| Formula | Space group | System | Theory | Remark | Result | observed |
|---|---|---|---|---|---|---|
| amorphous In-Ga-Zn oxide (In:Ga:Zn = 1:4:1) | - | O atom (bonded to 1 In, 1 Ga and 1 Zn; 2.35 Å from the defect) at an O vacancy holding one H (charge -1; as H on metal; the missing O was bonded to 1 In, 1 Ga and 1 Zn; nearest metals Ga at 1.5 Å, In at 1.8 Å, Zn at 2.3 Å, In at 3.4 Å and Ga at 3.6 Å) | LAK on r²SCAN geometries | such values missed their lab check; a learned potential made the glass; metals trap two of the electrons, and in HSE06 such forms are almost never as stable as charge +1 | ¹⁷O quadrupole coupling C_Q (eQV_zz/h) 4.52 MHz | - |
| Al_Si + H near the 4H-SiC/SiO2 interface (polar faces) | - | in the 4H-SiC, 0.6 Å away from interface 1 with SiO2, Si face (0001) | HISS | one site in one model; shallow levels aren't counted; its depth differs with its charge | stable charge state across the 4H-SiC band gap 0.00 e | - |
| W(s) growth from the gas-phase reactants W(CO)6 + 3 O2 with 6 CO2 as the gaseous by-product | - | - | optB88-vdW//rev-vdW-DF2 | this method missed its lab check, putting depositions too far uphill | electronic contribution to the reaction energy -13.91 eV; reaction free energy at 200 °C with each gas at 1 bar -14.59 eV; reaction free energy at 300 °C with each gas at 1 bar -14.75 eV; reaction free energy at 400 °C with each gas at 1 bar -14.92 eV | - |
| InP | - | C-on-P substitution adjacent to a Cd-on-In substitution (CP–CdIn), charge -1, spin 1/2, about C3v symmetry, nucleus: In with 4 P at 2.55 to 2.57 Å, 6.57 Å from the atom with the most spin, mean of 3 alike | HSE06 | - | Voronoi spin population of the atom 0.005 electrons; spin-up minus spin-down s occupation in the atom's PAW sphere 0.001 electrons; spin-up minus spin-down p occupation in the atom's PAW sphere 0.005 electrons; d-orbital spin population in the atom's PAW sphere 0.001 electrons | - |
| clean monoclinic HfO2(-111) surface | - | C atom (bonded to 3 H and N; C-N 1.44 Å; one of 7 alike) of intact adsorbed Sn(NMe2)4, areal coverage of 0.76 per square nanometer | PBEsol ΔSCF on r²SCAN+rVV10 geometries | its lab check passed, but had no case like this | binding energy Eb of the carbon 1s level with respect to the vacuum level of the surface without adsorbates (calibrated to one measured line) 290.15 eV | - |
| H-free amorphous silicon oxycarbide with 9 at.% C (Si42C10O64 model) | - | reaction Si-C + H2S → Si-SH + H-C of one molecule with one Si-C bond, one typical bond, r(Si–C) = 1.89 Å, CN(attacked Si) = 2 O + 2 C, CN(leaving C) = 4 Si, θ at C = 82°, 112°, 120° relative to the bond | r²SCAN+rVV10 | the glass is a bond-switching model | ZPE(pre-reaction complex) − ZPE(free molecule) − ZPE(empty glass) 0.04 eV; zero-point vibrational energy (ZPVE) correction to the saddle-point energy relative to the free molecule and the gas-free glass 0.00 eV; zero-point energy correction to the reaction energy (relative to the free gas and the empty glass) 0.17 eV | - |
| rutile (TiO2) | - | F-on-O substitution adjacent to a F-on-O substitution (FO–FO), charge +1, spin 1/2, about C1 symmetry, nucleus: Ti with 6 O at 2.01 to 2.04 Å, with the most spin | PBEsol on HSE06 geometries | not checked against measurements; this charge is never the stable one | e²qQ/h of ⁴⁷Ti 12.2 MHz | - |
| corundum (Al2O3) | - | C-on-O substitution adjacent to an O vacancy (CO–VO), spin magnetic moments of 0 and 1 μB in charge states +2 and +1, respectively, metastable in charge state +1 | r2SCAN | it has rearranged away from the named sites; a lower electronic state was found; the carrier changes its orbital on the way; such barriers missed their lab check, and real ones can be far lower | activation barrier for capture of an electron at charge +2, Marcus model 0.53 eV; classical hole capture barrier at charge +1 from the configuration coordinate diagram 0.04 eV; non-radiative hole-capture barrier by Marcus theory, starting from charge state +1 0.00 eV | - |
| reaction Mo(CH2CHCH2)Cp(CO)2* + O* → Mo(cyclo[CCHCHCHCH])(CH2CHCH2)(CO)2* + OH* on Mo(110) precovered with 9.1 O per nm² | - | 1.75 nm² surface supercell | RPBE//rev-vdW-DF2 | - | activation barrier from reactants adsorbed at infinite separation 2.34 eV | - |
| ordered Hf0.5Zr0.5O2 | Pc, No. 7 | Y-on-Zr substitution adjacent to an O vacancy (YZr–VO), on the O sublattice with 1 Hf and 2 Zr neighbours, average bond length 2.11 Å, total magnetization 0 μB for q = -1 and 1 μB for q = -2, in a metastable structure at q = -1 | DD-r²SCAN | one charge is never the lowest (negative U); the pair isn't bound at some charges | charge-state transition level (1-/2-) referenced to the VBM 5.72 eV; charge-state transition level (1-/2-) under the CBM 0.61 eV | - |
| ScN | Fm-3m, No. 225 | tensile axis ∥ [100], all other σij = 0 | r2SCAN | - | strain energy at 1% tensile strain 1.2 meV per atom; strain energy at 2.5% tensile strain 7.3 meV per atom | - |
| an intermediate of the gas-phase ligand exchange MoCp2Cl2 + AlCl3 → MoCpCl3 + AlCpCl2 | - | singlet, with both the old and the new bonds | ωB97X-D3(BJ) | spin-contaminated | Mo–C separation for the bond that undergoes scission in the reaction 2.38 Å; Mayer bond index of the Mo-C bond that the reaction cleaves 0.77; Al–Cl separation for the bond that undergoes scission in the reaction 2.19 Å; Mayer bond index of the Al-Cl bond that the reaction cleaves 0.82; Mo–Cl distance (bond formed in the reaction) 2.51 Å; Mo-Cl Mayer bond order (bond formed by the reaction) 0.60 | - |
| Ir(430) surface | Fm-3m, No. 225 | unreconstructed (110) vicinal | RPBE on rescaled PBEsol geometries | not checked against measurements | work function 4.77 eV | Ir (fcc, Fm-3m): work function 5.27 eV |
| amorphous phase of In-Ga-Zn-O with 1:3:6 cation stoichiometry | - | O atom (bonded to 2 Ga and 1 Zn; 3.03 Å from the defect) at an O vacancy (charge 0; the missing O was bonded to 2 Ga and 2 Zn; nearest metals Ga at 1.5 Å, Zn at 1.6 Å, Zn at 2.3 Å, Ga at 2.7 Å and Ga at 3.5 Å) | r2SCAN | such values missed their lab check; a learned potential made the glass | ¹⁷O quadrupole coupling C_Q (eQV_zz/h) 3.62 MHz; electric field gradient asymmetry parameter 0.75 | - |
| amorphous phase of In-Ga-Zn-O with 3:2:1 cation stoichiometry | - | In atom (bonded to 5 O; 3.71 Å from the defect) at an O vacancy (charge +2; the missing O was bonded to 1 In, 1 Ga and 1 Zn; nearest metals Ga at 2.2 Å, In at 2.5 Å, Zn at 2.6 Å, In at 3.1 Å and Ga at 3.5 Å) | HSE06 on r²SCAN geometries | such values missed their lab check, which had only other elements; a learned potential made the glass | ¹¹⁵In C_Q -247 MHz | - |
| ZnF2(101) | - | reaction Zn(hfac)2* → Zn vacancy + Zn(hfac)2(g) at a top Zn atom (originally bonded to 5 F), 1.32 nm² cell | RPBE//r²SCAN+rVV10 | not checked against measurements; a state may be metastable; a structure isn't fully relaxed | energy change on desorption of the etch product -0.39 eV | - |